DFT results

Within r²SCAN, IrSr3C3P2N (Pm) is found to have an E_form of -0.52 eV per atom. Within PET-OMAD-S (machine-learned potential), InSH (P-6m2) is found to have an E_form of 0.06 eV per atom. Within vdW-DF-C09, Sn2Hg2TeSSe2 (Cm) (remark: doubtful: it includes the strain energy of another functional's geometry) is found to have an E_form of -0.36 eV per atom. Within r²SCAN, HgMnI2 (C2/m) (remark: doubtful: it includes the strain energy of another functional's geometry) is found to have an E_form of -0.68 eV per atom. Within PET-OMat-S (machine-learned potential), Mo3Nb2N5 (P-6m2) is found to have an E_form of -0.68 eV per atom. Within HSE, NbHf4N4 (I4/m) is found to have an E_form of -1.56 eV per atom. Within GGA-PBEsol, BiSn2Au (R-3m) is found to have an E_form of 0.00 eV per atom. Within r2SCAN+rVV10, Sn3HfS6Se2 (P3m1) (remark: doubtful: it includes the strain energy of another functional's geometry) is found to have an E_form of -0.87 eV per atom. Ni2PtAl5 (I4/mmm) was studied in RPA@PBEsol (remark: doubtful: it includes the strain energy of another functional's geometry), where its E_form equals -0.55 eV per atom. ZnGeO3 (Amm2) was studied in HSE, where its E_form equals -1.65 eV per atom. Within GGA-PBEsol, TiYF6 (Fm-3m) is found to have an E_form of -3.71 eV per atom. Ga4AlNAs4 (R3m) was studied in PET-OMAD-S (machine-learned potential), where its E_form equals -0.26 eV per atom. Within r²SCAN, Ge2SeS3 (Pmc21) is found to have an E_form of 0.02 eV per atom. Al5Ga3Sb7As (R3m) was studied in PBEsol+D3(BJ) (remark: doubtful: it includes the strain energy of another functional's geometry), where its E_form equals -0.08 eV per atom. TiPdAu (I4mm) was studied in HSE (remark: doubtful: it includes the strain energy of another functional's geometry), where its E_form equals -0.68 eV per atom. Pt3Ti2 (Immm) was studied in GGA-PBEsol, where its E_form equals -0.93 eV per atom. Within HSE, Ga6AuAg2Ni3Pd3 (R3) is found to have an E_form of -0.36 eV per atom. Within PET-OMat-S (machine-learned potential), Au2SrP2 (I4/mmm) is found to have an E_form of -0.46 eV per atom. Ba4SrCdN2Bi2 (Cmmm) was studied in r²SCAN, where its E_form equals -0.90 eV per atom. Within r²SCAN, La2Pd4GeSb3 (P-4m2) is found to have an E_form of -0.95 eV per atom. Within r2SCAN+D3(BJ), TiVPb2S8 (P-3m1) is found to have an E_form of -0.66 eV per atom. ZnP2 (Pna2_1) was studied in HSE, where its E_form equals -0.31 eV per atom. In experiments on ZnP2 (phase not stated), the formation enthalpy is -24.3 kcal/mol, or -0.351 eV/atom (298 K). PtRhScMg (P-42m) was studied in LAK (remark: doubtful: it includes the strain energy of another functional's geometry), where its E_form equals -1.01 eV per atom. Rb5CuAs2 (R-3m) was studied in GGA-PBEsol, where its E_form equals -0.28 eV per atom.